DFT results

Within PBEsol on HSE06 geometries, interstitial H (charge +1; 4.6 Å into the amorphous ZrO2 from the interface; nearest its centre are H at 0.0 Å, O at 1.0 Å and O at 2.2 Å) in a stack of all-amorphous ZrO2-on-SiO2 stack (remark: atoms' shifts narrowly missed their lab check; one small model of the interface) is found to have a change in initial-state O 1s binding energy caused by the defect at one atom 3.5 Å from its centre of 0.26 eV.

An O vacancy with added H (charge +3; 0.9 Å into the amorphous In3GaZn2O8 from the interface; nearest its centre are H at 0.0 Å, O at 1.0 Å and O at 1.6 Å) in a stack of amorphous Al2O3 on amorphous In3GaZn2O8 was studied in PBEsol on HSE06 geometries (remark: atoms' shifts narrowly missed their lab check; one small model of the interface; includes a wider rearrangement of the stack; atoms move off their sites; the passivant doesn't stay bonded at the defect), where its change in initial-state O 1s binding energy caused by the defect at one atom 1.0 Å from its centre equals 1.97 eV, its change in initial-state O 1s binding energy caused by the defect at one atom 1.6 Å from its centre equals 0.73 eV, its change in initial-state Zn 2p binding energy caused by the defect at one atom 2.4 Å from its centre equals 0.76 eV, its change in initial-state Ga 2p binding energy caused by the defect at one atom 2.5 Å from its centre equals 0.91 eV, its change in initial-state Ga 2p binding energy caused by the defect at one atom 2.6 Å from its centre equals 0.97 eV and its change in initial-state O 1s binding energy caused by the defect at one atom 2.6 Å from its centre equals 1.58 eV.

Sn on Ga's site with added H (charge +2; 1.1 Å into the amorphous InGaZnO4 from the interface; nearest its centre are O at 0.9 Å, H at 1.2 Å and Sn at 1.2 Å) in a stack of all-amorphous Al2O3-on-InGaZnO4 stack was studied in PBEsol on HSE06 geometries (remark: atoms' shifts narrowly missed their lab check; one small model of the interface; includes a wider rearrangement of the stack), where its change in initial-state O 1s binding energy caused by the defect at one atom 0.9 Å from its centre equals 0.64 eV, its change in initial-state O 1s binding energy caused by the defect at one atom 2.2 Å from its centre equals 0.23 eV, its change in initial-state O 1s binding energy caused by the defect at one atom 2.5 Å from its centre equals 0.53 eV, its change in initial-state O 1s binding energy caused by the defect at one atom 2.6 Å from its centre equals 0.41 eV, its change in initial-state Zn 2p binding energy caused by the defect at one atom 2.7 Å from its centre equals 0.12 eV and its change in initial-state O 1s binding energy caused by the defect at one atom 3.0 Å from its centre equals 0.31 eV.

Interstitial H (charge +1; 1.3 Å into the amorphous HfO2 from the interface; nearest its centre are H at 0.0 Å, O at 1.0 Å and O at 2.4 Å) in a stack of amorphous HfO2 on amorphous SiO2 was studied in PBEsol on HSE06 geometries (remark: atoms' shifts narrowly missed their lab check; one small model of the interface; includes a wider rearrangement of the stack), where its change in initial-state O 1s binding energy caused by the defect at one atom 3.6 Å from its centre equals 0.27 eV.